DFT results

* ScTeCl, sheet, keeping the GaTeCl lattice: r2SCAN+rVV10 ionization potential (IP) 7.43 eV
* ordered In0.75Ga0.25Te, sheet, both in-plane lattice constants changed by +3%: DFT (LDA) ionization potential (IP) 5.51 eV
* arsenic(III) selenide, sheet: DFT-r2SCAN ionization potential (IP) 5.37 eV
* cuprous bromide, sheet: DFT-PBEsol ionization potential (IP) 5.22 eV
* Sn3SeS5, sheet: HSE06@PBE (remark: doubtful) ionization potential (IP) 7.03 eV
* ordered MoS0.5Se1.5, sheet, both in-plane lattice constants changed by -0.75%: DFT-PBEsol (remark: doubtful) ionization potential (IP) 5.62 eV
* MoTe2, sheet: DFT (LDA) ionization potential (IP) 5.15 eV
* germanium monoselenide, sheet: DFT-PBEsol ionization potential (IP) 4.27 eV
* Bi2S3, sheet: DFT-PBEsol ionization potential (IP) 6.39 eV
* CGT, sheet, both in-plane lattice constants changed by -1.2%: DFT-PBEsol ionization potential (IP) 4.70 eV
* indium(II) telluride, sheet, keeping the InSe lattice: DFT (LDA) ionization potential (IP) 5.21 eV
* Sb3GaSe4Te2, sheet: DFT-PBEsol (remark: doubtful: the k-points may have missed a band edge, or a crossing of bands) ionization potential (IP) 5.10 eV
* zirconium nitride bromide, sheet: DFT-PBEsol ionization potential (IP) 6.49 eV
* PtSSe, sheet, both in-plane lattice constants changed by +2.4%: HSE06@PBE (remark: doubtful) ionization potential (IP) 6.51 eV
* ordered W0.5Mo0.5S2, sheet, keeping the WMoSe4 lattice: DFT-PBEsol ionization potential (IP) 5.62 eV
* CdSeMoO6, sheet, both in-plane lattice constants changed by -1.5%: rSCAN ionization potential (IP) 8.95 eV